Computed values

According to r²SCAN, a Zr–vacancy defect pair (Zr_Al–v_N) in aluminum nitride (most stable geometry for each charge state) (remark: not checked against measurements) has an Ω_rel for q = -1 with EF at the valence-band maximum of 7.4 Å^3, a V_rel (q = -1, EF = CBM) of 0.7 Å^3, a ∂E^f/∂ε_biax, (001) plane, tensile ε > 0, q = -1, EF = VBM of -261 meV/%, a minimum ∂E_form/∂ε over orientations, uniaxial tension along [100] with lateral relaxation, charge state -1, Fermi level at Ev of -126 meV/% and a max. dE_f/dε over orientations (uniaxial stress ∥ [100], tensile ε > 0, q = -1, EF = E_VBM) of -77 meV/%.
According to RPBE, a substitutional Nb impurity in iridium (remark: the same calculation in PBEsol missed its lab check) has a trace of the relaxation volume tensor of 2.8 Å^3, a slope of the defect formation energy versus biaxial strain in the (111) plane (tensile positive) of -86 meV/% and a slope of defect formation energy vs. axial tensile strain, uniaxial stress in the [100] direction of -25 meV/%.
At the r²SCAN level, a B interstitial defect in gold (Fm-3m) shows an Ω_rel (supercell size: 216 sites) of 11.8 Å^3, a d_min(defect–Au) of 2.17 Å and a QTAIM charge of the B defect atom of 0.45 e.
According to r²SCAN, an Al–H defect pair (Al_C–H_i) in diamond (carbon) (most stable geometry for each charge state) (remark: the pair may not be bound) has an Ω_rel for q = -2 with EF at the valence-band maximum of 16.0 Å^3, a V_rel (q = -2, EF = CBM) of 14.3 Å^3, a minimum dE_f/dε over defect orientations for biaxial tensile strain in the (001) plane, q = -2, EF at the VBM of -868 meV/%, an upper bound over defect orientations of the formation energy change per unit tensile biaxial strain in the (001) plane, charge -2, Fermi level at VBM of -675 meV/%, a minimum ∂E_form/∂ε over orientations, uniaxial tension along [110] with lateral relaxation, charge state -2, Fermi level at Ev of -568 meV/% and a max. dE_f/dε over orientations (uniaxial stress ∥ [110], tensile ε > 0, q = -2, EF = E_VBM) of -278 meV/%.